First-principles data

| compound | symmetry | case | method | remark | result |
|---|---|---|---|---|---|
| tetragonal Sr₂MgAg(110) | P4/mmm | 8.3 Å thick film | HSE03+SOC | doubtful | D(E) averaged from about 0.2 eV below to about 0.2 eV above EF 0.714 states/eV per atom |
| TiTcCoSn | F-43m | - | r2SCAN-L | - | D(E) averaged from about 0.2 eV below to about 0.2 eV above EF 0.221 states/eV per atom; average vF 1.685 10⁵ m/s |
| tetragonal RuFe₂Al₃(110) | P4/mmm | 8.2 Å thick film | HSE06 | - | D(E) averaged from about 0.2 eV below to about 0.2 eV above EF 0.352 states/eV per atom; spin polarisation of the electronic states near the Fermi level 3.11 %; largest atomic spin magnetic moment 2.956 Bohr magnetons |
| orthorhombic HfTiSi₄ | Pmma | neutral vacancy on the silicon sublattice (V_Si) (site 1 of 4), 48-site supercell, all Δμ = 0 relative to the elemental phases | PBEsol | - | formation energy E_f 0.91 eV |
| monoclinic CaWO₄(010) | P2/c | 5.8 Å thick film | r²SCAN | - | VBM depth below vacuum 7.87 eV |
| rhombohedral GeP | R3̄m | 2D form, 1L | LDA | - | VBM depth below vacuum 5.69 eV |
| trigonal SbTeCl | P3m1 | 2D form, N = 2 layers | LDA+SOC | doubtful | electron affinity χ 6.51 eV |
| orthorhombic CaAuBi | Cmc2₁ | gold-site magnesium (Mg_Au), 1-in-8 replacement | HSE06 | - | D(E) averaged from about 0.4 eV below to about 0.4 eV above EF 0.225 states/eV per atom |
| Au2SnBi | P-6m2 | (11-20) surface, 8.9 Å film | HSE06 | - | calculated VBM–CBM gap 0.00 eV |
| tetragonal Ga₄NPAs₂(100) | I4̄2m | 5.3 Å thick film | HISS | - | calculated VBM–CBM gap 1.06 eV |
| tetragonal SrCa₂Pd₂(100) | P4/mbm | 3.9 Å thick film | PBEsol | doubtful | work function 2.47 eV |
| Bi2O2Se | I4/mmm | Si substituting for Se, 1 in 5 | HSE06 | - | lattice parameter a 3.861 angstrom; c lattice constant 12.46 angstrom; mean distance between the dopant and its 20 nearest neighbours 3.548 angstrom; relative change in volume per atom 0.960 % |
| tetragonal Ba₄AgIn | P4/mmm | - | SOGGA | - | D(E) averaged from about 0.2 eV below to about 0.2 eV above EF 1.170 states/eV per atom |
| rhombohedral Ga₇AlP₄As₄ | R3m | gallium-site cadmium (Cd_Ga) (site 2 of 7), 14.3% Cd doping | LDA | - | calculated energy separation between the highest filled and lowest empty states 0.000 eV |
| tetragonal ZrTiFe₂Ir₂Al₂ | P4̄m2 | iron-site ruthenium (Ru_Fe), 1-in-8 replacement | GW (G0W0@r2SCAN) | - | calculated largest eigenvalue gap in the neighborhood of the Fermi level 0.882 eV; calculated energy separation between the highest filled and lowest empty states 0.882 eV |
| monoclinic SrCa₂Ag₉ | C2/m | neutral calcium self-interstitial (Caᵢ), 36-site supercell, all Δμ = 0 relative to the elemental phases | SevenNet-0 (machine-learned potential) | - | formation energy E_f 1.30 eV |